Relaxed structures from a DFT study of C on Si's site near the interface of SiO2 on Si3N4

They can include metastable forms and reference structures, such as a clean host or a free molecule. Learned potentials proposed many of the starting structures, and made any amorphous part.

A periodic cell (CH11N81O75Si96, charge -1, net moment 1 μB), relaxed in r2SCAN:
264
Lattice="11.3 0 0 0 11.3 0 0.0291 0.0511 25.4063" pbc="T T T"
N 1.898 6.495 0.242
O 6.385 10.232 0.177
Si 6.943 8.713 0.282
Si 3.198 9.808 0.302
O 8.928 5.962 0.379
N 10.76 7.851 0.39
O 10.47 10.609 0.386
Si 9.529 2.131 0.678
N 1.667 9.289 0.833
O 10.981 2.749 0.91
O 5.072 6.168 0.916
N 4.229 8.523 0.864
Si 1.151 1.928 1.02
Si 3.17 3.784 0.97
Si 5.984 4.853 1.059
N 3.767 11.204 1.078
N 8.259 3.074 1.252
Si 5.496 10.972 1.275
Si 10.005 6.629 1.38
N 6.175 1.141 1.539
N 4.888 3.557 1.503
O 2.578 2.387 1.741
N 9.135 0.804 1.899
N 11.198 5.506 1.912
Si 1.533 6.113 1.855
N 6.686 8.083 1.875
Si 10.562 11.128 1.954
Si 7.672 1.621 2.088
N 2.632 4.887 2.194
N 0.614 0.868 2.284
N 7.045 5.299 2.394
Si 5.075 8.524 2.409
Si 1.299 9.195 2.535
Si 5.376 2.274 2.591
Si 7.984 3.916 2.729
N 5.223 10.16 2.825
Si 7.388 6.93 2.928
N 9.15 7.086 2.889
H 10.273 8.999 2.936
N 10.968 9.736 2.87
Si 3.74 11.08 2.868
N 1.486 7.532 2.998
N 6.939 2.644 3.356
Si 10.971 4.601 3.369
H 3.6 7.027 3.441
N 2.382 10.187 3.485
N 4.28 1.308 3.607
N 0.863 3.429 3.719
N 9.459 3.859 3.658
Si 2.398 4.215 3.729
N 4.419 7.562 3.69
Si 0.684 1.704 3.825
H 9.667 1.735 4.003
N 10.441 1.323 4.495
Si 9.665 6.695 4.522
N 2.451 5.661 4.621
N 11.172 5.979 4.585
Si 1.355 6.895 4.64
N 6.834 7.359 4.581
N 1.938 1.144 4.917
N 3.428 3.522 4.935
Si 3.51 1.866 5.073
N 8.459 5.531 5.127
Si 5.247 7.209 5.143
Si 1.881 10.716 5.067
H 7.328 2.502 5.174
Si 9.031 3.973 5.384
N 0.32 10.399 5.666
Si 10.274 0.301 5.781
N 9.274 7.758 5.847
N 8.021 2.698 5.912
Si 3.294 4.978 5.881
Si 7.793 6.818 5.917
N 4.853 5.664 6
N 1.866 7.668 6.156
N 3.06 10.133 6.221
H 10.941 4.83 6.259
N 8.915 10.665 6.274
H 5.542 10.676 6.395
N 10.219 4.184 6.565
N 5.068 8.27 6.552
N 4.161 1.533 6.671
Si 3.35 8.51 6.76
Si 9.296 9.065 6.885
Si 4.269 11.127 6.945
N 10.732 0.831 7.323
N 2.263 5.148 7.316
Si 5.774 5.261 7.41
N 6.997 6.536 7.395
Si 0.365 10.625 7.365
Si 7.46 2.476 7.512
N 6.054 3.534 7.638
Si 1.82 6.776 7.689
Si 7.981 10.879 7.745
Si 6.325 8.122 7.843
N 7.699 9.143 7.754
N 6.797 0.853 7.909
N 10.765 9.276 7.949
N 1.634 0.19 8.15
Si 4.668 2.538 8.067
Si 10.26 3.765 8.182
N 0.595 3.136 8.265
N 3.151 7.675 8.296
Si 0.535 1.475 8.408
N 8.922 2.699 8.474
Si 1.962 4.055 8.596
N 4.219 10.832 8.682
N 4.884 5.535 8.834
N 3.268 3.085 8.878
N 0.587 6.942 8.921
Si 5.663 0.36 9.223
N 8.875 11.158 9.191
Si 0.248 8.592 9.29
Si 4.28 7.011 9.423
Si 2.605 10.951 9.429
N 10.225 4.839 9.531
N 5.607 8.138 9.463
Si 9.403 1.461 9.575
H 5.265 4.98 9.591
N 5.097 1.849 9.701
N 1.706 9.53 9.874
N 11.087 1.265 9.976
H 9.335 4.896 10.005
N 1.707 4.822 10.14
Si 0.241 5.725 10.169
N 6.463 10.644 10.303
Si 3.569 2.287 10.407
N 2.419 0.98 10.672
Si 8.051 11.178 10.678
Si 5.866 9.13 10.84
N 10.903 8.677 10.885
N 8.442 1.58 10.981
N 3.854 6.488 11.029
H 8.789 7.043 11.027
Si 2.917 5.012 11.335
Si 0.653 0.858 11.374
Si 1.171 9.204 11.465
N 3.664 3.468 11.712
N 11.158 6.236 11.819
Si 9.969 7.53 11.755
O 7.041 8.736 11.937
N 4.469 9.166 11.921
N 8.703 10.757 12.241
Si 3.76 7.629 12.317
N 0.944 10.669 12.283
N 2.029 8.002 12.406
Si 9.08 1.173 12.493
N 10.786 1.594 12.613
O 2.218 5.397 12.77
Si 1.139 6.599 12.926
O 5.602 4.726 12.96
Si 7.441 9.931 13.013
N 6.091 11.056 13.046
Si 4.511 3.527 13.261
N 9.608 8.148 13.317
Si 4.615 10.236 13.323
H 10.178 8.967 13.511
O 3.268 11.119 13.529
O 5.39 2.23 13.607
O 8.033 1.646 13.673
N 4.655 7.048 13.764
Si 1.705 10.739 13.802
Si 6.002 5.952 13.939
O 7.457 6.735 13.922
Si 6.505 1.143 13.963
Si 0.108 1.873 14.158
O 1.153 3.096 14.263
O 0.829 6.867 14.514
Si 8.421 7.93 14.534
O 0.945 0.569 14.634
O 3.584 3.73 14.628
O 1.517 9.418 14.685
N 7.575 9.433 14.671
N 4.852 9.546 14.916
O 10.234 2.103 15.226
Si 4.519 7.917 15.257
O 6.174 5.159 15.36
O 6.4 0.533 15.482
Si 2.244 3.287 15.463
Si 1.527 8.008 15.46
Si 6.286 10.194 15.66
O 3.048 7.615 15.836
O 9.152 7.736 15.964
O 2.439 1.869 16.288
O 5.635 7.407 16.353
O 1.559 4.363 16.522
Si 6.329 5.973 16.748
Si 10.249 1.96 16.829
O 10.545 5.794 16.921
O 0.825 8.238 16.89
O 8.762 1.532 17.224
O 0.106 0.945 17.302
O 7.836 6.102 17.345
Si 9.32 6.788 17.265
O 6.145 9.997 17.28
Si 1.715 0.889 17.421
O 10.587 3.351 17.537
Si 0.239 4.641 17.476
O 2.004 10.566 17.518
O 5.474 5.152 17.808
Si 1.246 9.234 18.117
O 4.665 2.83 18.522
Si 7.98 1.823 18.6
O 7.274 3.282 18.604
O 9.666 7.525 18.68
Si 5.844 10.801 18.671
O 4.389 0.192 18.843
O 6.846 0.732 18.762
O 2.258 1.577 18.789
Si 5.805 3.944 18.82
O 11.127 9.697 18.753
O 0.623 4.983 18.995
O 2.116 8.355 19.195
Si 3.81 1.659 19.253
Si 10.006 8.854 19.571
O 9.048 1.594 19.78
O 8.598 9.611 19.785
O 6.074 9.869 19.98
O 5.787 4.649 20.265
O 3.826 6.494 20.255
Si 2.523 7.446 20.508
Si 0.76 4.943 20.61
O 3.863 2.072 20.812
O 1.839 3.786 20.935
Si 7.423 9.864 20.892
O 1.314 6.439 20.963
O 10.637 8.732 21.071
Si 4.842 5.601 21.18
Si 9.052 1.004 21.289
O 10.684 4.549 21.418
O 10.331 0.056 21.533
O 7.744 11.34 21.541
Si 3.134 3.213 21.714
O 2.935 8.463 21.706
O 5.75 6.593 22.048
O 7.323 8.713 22.019
O 4.039 4.507 22.07
Si 10.913 9.968 22.128
O 9.153 2.353 22.169
O 1.196 10.29 22.293
Si 10.143 3.561 22.631
Si 6.822 7.436 22.92
Si 2.24 9.229 22.946
O 2.737 2.414 23.046
O 0.166 2.882 23.24
O 8.074 6.465 23.273
O 10.193 9.55 23.505
O 1.256 8.212 23.73
O 9.307 4.32 23.787
Si 1.487 2.464 24.043
O 3.248 9.872 24.048
O 3.666 6.861 24.114
N 6.173 7.893 24.428
Si 8.271 5.368 24.472
H 9.366 1.664 24.729
C 2.822 5.92 24.714
O 1.3 1.141 24.974
O 6.832 4.813 25.009
O 3.562 4.858 25.066
Si 10.016 9.298 25.095
Si 4.773 7.341 25.219
O 1.776 3.457 25.298
Si 1.115 7.997 25.317
O 8.502 8.897 25.329

A periodic cell (CH11N81O75Si96, charge -2), relaxed in r2SCAN:
264
Lattice="11.3 0 0 0 11.3 0 0.0291 0.0511 25.4063" pbc="T T T"
Si 1.016 8.062 0.001
O 6.339 10.285 0.196
Si 6.875 8.747 0.263
Si 3.131 9.941 0.328
O 8.955 5.942 0.374
O 10.401 10.674 0.4
O 1.815 6.746 0.465
N 10.687 7.947 0.457
O 4.862 6.172 0.632
Si 9.524 2.222 0.711
N 4.176 8.626 0.881
N 1.61 9.409 0.907
O 10.963 2.861 0.972
Si 3.174 3.859 0.978
Si 5.902 4.979 1.001
N 3.736 0.01 1.138
Si 1.129 2.03 1.072
N 8.229 3.147 1.247
Si 5.462 11.035 1.295
Si 9.966 6.69 1.39
N 4.869 3.655 1.544
N 6.149 1.208 1.563
O 2.551 2.502 1.807
N 9.122 0.9 1.945
N 11.181 5.598 1.948
Si 1.49 6.246 1.938
N 6.609 8.113 1.862
Si 10.535 11.197 1.954
Si 7.646 1.704 2.093
N 2.616 5.006 2.175
N 0.578 0.95 2.318
N 6.965 5.395 2.352
Si 5.02 8.594 2.397
Si 5.354 2.356 2.607
Si 1.26 9.296 2.591
Si 7.927 4.012 2.702
Si 7.33 7 2.921
N 9.091 7.131 2.899
N 10.923 9.834 2.918
N 5.205 10.22 2.854
Si 3.73 11.149 2.901
H 10.236 9.088 2.96
N 1.437 7.637 3.09
N 6.914 2.735 3.36
Si 10.938 4.665 3.375
H 3.506 7.167 3.474
N 2.362 10.272 3.527
N 4.267 1.378 3.636
N 9.413 3.943 3.636
N 0.837 3.504 3.731
Si 2.378 4.284 3.7
N 4.378 7.624 3.693
H 9.642 1.628 3.917
Si 0.649 1.782 3.856
N 10.405 1.427 4.546
Si 9.611 6.734 4.523
N 2.4 5.719 4.629
N 11.122 6.033 4.617
N 6.79 7.41 4.586
Si 1.301 6.954 4.689
N 3.405 3.589 4.92
N 1.902 1.222 4.957
Si 3.483 1.935 5.081
N 8.405 5.565 5.142
Si 5.202 7.268 5.141
Si 1.856 10.79 5.095
H 7.287 2.543 5.17
Si 8.992 4.004 5.364
N 0.296 10.447 5.684
Si 10.251 0.35 5.792
N 7.982 2.733 5.91
Si 3.258 5.03 5.873
Si 7.744 6.859 5.918
N 9.225 7.797 5.852
N 4.814 5.721 6.007
H 10.893 4.868 6.246
N 1.83 7.715 6.197
N 3.026 10.183 6.248
N 8.891 10.707 6.278
H 5.515 10.729 6.381
N 10.181 4.21 6.553
N 5.032 8.322 6.564
N 4.135 1.585 6.679
Si 3.317 8.559 6.785
Si 9.259 9.102 6.887
Si 4.247 11.177 6.944
N 10.698 0.867 7.342
N 2.24 5.183 7.323
Si 5.741 5.304 7.406
N 6.959 6.581 7.402
Si 0.329 10.66 7.38
Si 7.431 2.515 7.509
N 6.027 3.576 7.64
Si 1.804 6.807 7.71
Si 7.954 10.92 7.746
Si 6.291 8.165 7.846
N 7.664 9.189 7.759
N 6.77 0.891 7.914
N 10.73 9.308 7.958
Si 4.644 2.579 8.071
N 1.603 0.224 8.161
Si 10.231 3.796 8.169
N 0.567 3.17 8.261
N 3.134 7.705 8.318
Si 0.509 1.511 8.417
N 8.892 2.733 8.479
Si 1.937 4.084 8.594
N 4.199 10.87 8.683
N 4.859 5.562 8.838
N 3.24 3.111 8.883
N 0.565 6.97 8.929
Si 5.641 0.396 9.227
N 8.846 11.196 9.196
Si 0.224 8.62 9.29
Si 4.263 7.035 9.433
Si 2.584 10.979 9.427
N 10.202 4.867 9.523
N 5.584 8.169 9.472
Si 9.378 1.497 9.582
H 5.247 5.004 9.59
N 5.077 1.885 9.703
N 1.687 9.555 9.867
N 11.066 1.299 9.986
H 9.309 4.939 9.988
N 1.686 4.845 10.141
Si 0.219 5.746 10.167
N 6.434 10.679 10.314
Si 3.547 2.31 10.407
N 2.401 1.001 10.676
Si 8.025 11.208 10.683
Si 5.848 9.157 10.848
N 10.892 8.7 10.888
N 8.423 1.608 10.996
N 3.843 6.497 11.033
H 8.777 7.074 11.029
Si 2.9 5.024 11.334
Si 0.638 0.872 11.377
Si 1.166 9.216 11.46
N 3.647 3.482 11.711
N 11.138 6.251 11.814
Si 9.961 7.553 11.755
O 7.037 8.754 11.925
N 4.46 9.17 11.939
N 8.69 10.771 12.236
Si 3.752 7.63 12.323
N 0.949 10.679 12.279
N 2.018 8.006 12.396
Si 9.068 1.183 12.502
N 10.772 1.595 12.617
O 2.199 5.404 12.767
O 5.608 4.729 12.908
Si 1.123 6.606 12.919
Si 7.444 9.931 13.017
N 6.085 11.046 13.067
Si 4.521 3.535 13.246
N 9.618 8.169 13.318
Si 4.615 10.219 13.354
H 10.188 8.986 13.515
O 5.398 2.233 13.596
O 3.267 11.103 13.564
O 8.028 1.637 13.696
N 4.66 7.032 13.755
Si 1.697 10.727 13.806
Si 6.027 5.953 13.888
O 7.467 6.76 13.853
Si 6.497 1.136 13.981
Si 0.109 1.863 14.158
O 1.196 3.05 14.217
O 0.809 6.859 14.503
Si 8.434 7.92 14.531
O 0.908 0.537 14.635
O 3.601 3.741 14.615
O 1.508 9.398 14.672
N 7.595 9.427 14.671
N 4.871 9.508 14.936
O 10.255 2.13 15.235
O 6.263 5.135 15.275
Si 4.524 7.873 15.266
Si 2.268 3.242 15.437
O 6.387 0.517 15.496
Si 1.515 7.991 15.455
Si 6.308 10.17 15.668
O 3.038 7.589 15.812
O 9.147 7.663 15.956
O 2.495 1.804 16.212
O 5.611 7.308 16.361
O 1.547 4.282 16.503
Si 6.348 5.875 16.71
Si 10.285 1.911 16.835
O 10.552 5.728 16.935
O 0.81 8.212 16.874
O 8.819 1.419 17.228
O 0.168 0.91 17.256
Si 9.328 6.731 17.278
O 6.217 9.935 17.277
Si 1.776 0.83 17.369
O 7.834 6.049 17.351
Si 0.249 4.574 17.492
O 2.035 10.503 17.499
O 10.583 3.292 17.575
O 5.504 4.906 17.646
Si 1.288 9.165 18.127
Si 8.069 1.727 18.625
O 7.386 3.195 18.613
O 2.335 1.555 18.699
O 9.698 7.47 18.677
Si 5.905 10.739 18.671
O 4.441 0.119 18.764
O 6.904 0.669 18.774
O 4.772 2.78 18.816
Si 5.94 3.904 18.839
O 11.186 9.623 18.797
O 0.685 4.887 18.995
O 2.183 8.231 19.121
Si 3.843 1.537 19.295
Si 10.056 8.779 19.614
O 9.15 1.477 19.783
O 8.639 9.534 19.78
O 6.123 9.83 19.987
O 6.095 4.9 20.093
O 3.854 6.358 20.245
Si 2.578 7.365 20.491
Si 0.82 4.873 20.619
O 3.685 1.707 20.878
O 1.342 6.377 20.933
Si 7.478 9.799 20.899
O 1.905 3.729 20.974
Si 4.962 5.51 21.101
O 10.655 8.633 21.111
Si 9.192 0.89 21.303
O 10.72 4.487 21.398
O 10.482 11.262 21.53
O 2.969 8.414 21.618
O 7.859 11.254 21.559
Si 3.187 3.036 21.681
O 4.394 4.094 21.659
O 7.302 8.638 21.995
O 5.72 6.485 22.129
O 9.248 2.262 22.167
Si 11.069 9.858 22.174
O 1.334 10.053 22.346
Si 10.164 3.528 22.626
Si 6.784 7.403 22.942
O 2.779 2.412 23.107
Si 2.473 8.931 23.116
O 0.195 2.916 23.281
O 8.075 6.476 23.291
O 10.176 9.574 23.51
O 9.27 4.293 23.744
N 3.391 5.18 23.67
O 1.156 8.189 23.828
O 3.553 7.735 23.874
Si 1.514 2.504 24.078
O 3.118 10.124 24.119
N 6.149 7.912 24.433
Si 8.272 5.367 24.465
C 3.572 4.723 24.716
H 9.398 1.727 24.771
O 6.822 4.847 25.01
O 1.287 1.221 25.053
Si 4.577 7.529 25.061
Si 9.955 9.358 25.091
O 1.756 3.536 25.332
O 8.441 8.962 25.34

A periodic cell (CH11N81O75Si96, charge -2), relaxed in r2SCAN:
264
Lattice="11.3 0 0 0 11.3 0 0.0291 0.0511 25.4063" pbc="T T T"
Si 1.009 8.061 0.001
O 6.337 10.288 0.194
Si 6.877 8.752 0.265
Si 3.129 9.934 0.329
O 8.95 5.945 0.372
O 10.394 10.677 0.406
O 1.805 6.746 0.463
N 10.68 7.948 0.457
Si 9.517 2.215 0.713
O 4.883 6.199 0.674
N 4.172 8.628 0.885
N 1.604 9.409 0.902
O 10.955 2.849 0.974
Si 3.165 3.854 0.956
Si 5.895 4.978 0.995
N 3.731 0.009 1.132
Si 1.131 2.026 1.079
N 8.223 3.144 1.245
Si 5.458 11.036 1.293
Si 9.962 6.688 1.389
N 4.858 3.651 1.521
N 6.142 1.209 1.557
O 2.551 2.503 1.832
N 11.176 5.594 1.946
Si 1.486 6.244 1.935
N 6.616 8.124 1.866
N 9.113 0.897 1.952
Si 10.528 11.197 1.96
Si 7.637 1.704 2.094
N 2.613 5.003 2.156
N 0.574 0.946 2.324
N 6.961 5.392 2.349
Si 5.021 8.595 2.398
Si 5.342 2.357 2.597
Si 1.255 9.295 2.588
Si 7.922 4.011 2.699
Si 7.328 6.997 2.919
N 9.089 7.127 2.898
N 10.919 9.831 2.919
N 5.201 10.222 2.851
Si 3.725 11.149 2.897
H 10.232 9.084 2.96
N 1.434 7.635 3.085
N 6.901 2.738 3.356
Si 10.933 4.662 3.374
H 3.515 7.154 3.467
N 2.359 10.271 3.524
N 4.265 1.374 3.633
N 9.408 3.94 3.634
N 0.833 3.503 3.729
Si 2.379 4.274 3.681
N 4.377 7.625 3.692
H 9.64 1.625 3.917
Si 0.646 1.781 3.858
N 10.402 1.428 4.549
Si 9.609 6.731 4.523
N 2.4 5.713 4.613
N 11.121 6.031 4.615
N 6.789 7.407 4.585
Si 1.301 6.948 4.682
N 3.406 3.586 4.909
N 1.901 1.22 4.957
Si 3.482 1.933 5.076
N 8.405 5.563 5.142
Si 5.201 7.266 5.14
Si 1.854 10.788 5.093
H 7.28 2.544 5.169
Si 8.99 4 5.361
N 0.294 10.446 5.683
Si 10.249 0.349 5.792
N 7.977 2.731 5.907
Si 3.255 5.026 5.861
Si 7.743 6.856 5.917
N 9.224 7.795 5.852
N 4.81 5.718 6.003
H 10.896 4.856 6.239
N 1.833 7.708 6.19
N 3.025 10.18 6.246
N 8.889 10.705 6.278
H 5.513 10.728 6.378
N 10.181 4.204 6.549
N 5.032 8.32 6.562
N 4.134 1.584 6.676
Si 3.316 8.556 6.781
Si 9.258 9.099 6.886
Si 4.245 11.175 6.941
N 10.697 0.864 7.342
N 2.238 5.178 7.314
Si 5.737 5.302 7.403
N 6.956 6.579 7.401
Si 0.329 10.658 7.379
Si 7.429 2.513 7.507
N 6.025 3.574 7.639
Si 1.803 6.803 7.704
Si 7.953 10.918 7.745
Si 6.289 8.163 7.845
N 7.663 9.186 7.759
N 6.769 0.889 7.912
N 10.73 9.306 7.957
Si 4.643 2.577 8.069
N 1.603 0.222 8.159
Si 10.23 3.794 8.166
N 0.567 3.168 8.259
N 3.132 7.702 8.314
Si 0.509 1.509 8.416
N 8.89 2.731 8.477
Si 1.937 4.083 8.589
N 4.198 10.868 8.681
N 4.855 5.56 8.835
N 3.239 3.109 8.881
N 0.565 6.968 8.925
Si 5.64 0.394 9.226
N 8.845 11.194 9.195
Si 0.225 8.617 9.287
Si 4.261 7.034 9.431
Si 2.584 10.977 9.426
N 10.202 4.864 9.52
N 5.583 8.167 9.471
Si 9.378 1.495 9.579
H 5.244 5.002 9.587
N 5.076 1.883 9.702
N 1.687 9.553 9.866
N 11.066 1.297 9.985
H 9.309 4.936 9.987
N 1.687 4.845 10.137
Si 0.22 5.744 10.164
N 6.434 10.677 10.313
Si 3.546 2.309 10.405
N 2.401 0.999 10.675
Si 8.025 11.207 10.682
Si 5.849 9.154 10.846
N 10.892 8.697 10.886
N 8.424 1.606 10.994
N 3.844 6.496 11.033
H 8.777 7.07 11.026
Si 2.9 5.024 11.332
Si 0.638 0.87 11.375
Si 1.166 9.214 11.459
N 3.647 3.481 11.71
N 11.139 6.249 11.813
Si 9.961 7.55 11.752
O 7.037 8.752 11.925
N 4.461 9.168 11.938
N 8.69 10.771 12.235
Si 3.753 7.63 12.323
N 0.949 10.677 12.279
N 2.018 8.004 12.396
Si 9.069 1.183 12.5
N 10.774 1.593 12.617
O 2.198 5.401 12.765
O 5.606 4.728 12.916
Si 1.123 6.605 12.918
Si 7.444 9.93 13.015
N 6.087 11.046 13.065
Si 4.517 3.532 13.246
N 9.615 8.166 13.315
Si 4.616 10.22 13.351
H 10.187 8.983 13.512
O 5.395 2.231 13.595
O 3.269 11.105 13.559
O 8.027 1.64 13.692
N 4.659 7.034 13.758
Si 1.7 10.726 13.804
Si 6.024 5.952 13.896
O 7.466 6.755 13.865
Si 6.497 1.137 13.978
Si 0.108 1.858 14.158
O 1.187 3.052 14.228
O 0.813 6.859 14.503
Si 8.434 7.921 14.532
O 0.916 0.537 14.635
O 3.597 3.736 14.615
O 1.514 9.397 14.673
N 7.594 9.428 14.671
N 4.87 9.512 14.936
O 10.248 2.107 15.232
O 6.25 5.136 15.288
Si 4.525 7.878 15.267
Si 2.265 3.242 15.443
O 6.389 0.52 15.494
Si 1.518 7.991 15.455
Si 6.308 10.174 15.668
O 3.041 7.59 15.816
O 9.154 7.673 15.955
O 2.494 1.807 16.225
O 5.617 7.32 16.362
O 1.55 4.285 16.509
Si 6.352 5.888 16.716
Si 10.282 1.905 16.833
O 10.559 5.735 16.93
O 0.814 8.214 16.876
O 8.818 1.412 17.233
O 0.169 0.913 17.266
O 7.842 6.057 17.347
Si 9.336 6.739 17.275
O 6.216 9.945 17.279
Si 1.777 0.833 17.381
Si 0.246 4.574 17.489
O 2.039 10.506 17.503
O 10.572 3.297 17.556
O 5.513 4.939 17.677
Si 1.293 9.167 18.129
Si 8.071 1.728 18.629
O 7.387 3.197 18.61
O 2.334 1.55 18.717
O 9.704 7.472 18.677
Si 5.906 10.743 18.676
O 4.442 0.122 18.78
O 6.903 0.675 18.787
O 4.768 2.781 18.777
Si 5.939 3.899 18.839
O 11.192 9.624 18.801
O 0.669 4.876 18.997
O 2.192 8.236 19.122
Si 3.848 1.547 19.296
Si 10.061 8.779 19.615
O 9.155 1.479 19.786
O 8.644 9.534 19.779
O 6.128 9.83 19.989
O 6.074 4.844 20.133
O 3.86 6.35 20.23
Si 2.583 7.357 20.483
Si 0.819 4.868 20.619
O 3.731 1.755 20.879
O 1.344 6.375 20.916
Si 7.484 9.799 20.9
O 1.907 3.72 20.957
Si 4.956 5.514 21.113
O 10.655 8.63 21.113
Si 9.202 0.888 21.305
O 10.727 4.483 21.409
O 10.495 11.261 21.53
O 2.989 8.386 21.625
O 7.87 11.252 21.561
Si 3.18 3.052 21.698
O 4.354 4.154 21.767
O 7.306 8.639 21.997
O 5.711 6.499 22.131
O 9.253 2.258 22.171
Si 11.079 9.854 22.174
O 1.348 10.031 22.339
Si 10.165 3.524 22.635
Si 6.783 7.41 22.948
O 2.763 2.386 23.103
Si 2.479 8.899 23.116
O 0.19 2.907 23.297
O 8.069 6.474 23.289
O 10.19 9.578 23.513
O 9.267 4.293 23.747
C 3.126 5.118 23.789
O 1.159 8.173 23.827
O 3.556 7.668 23.883
Si 1.506 2.472 24.086
O 3.137 10.082 24.115
N 6.147 7.917 24.436
Si 8.267 5.367 24.465
H 9.386 1.718 24.774
N 3.604 4.678 24.767
O 6.816 4.85 25.004
O 1.278 1.193 25.063
Si 4.583 7.523 25.08
Si 9.955 9.362 25.091
O 8.438 8.969 25.324
O 1.754 3.485 25.361
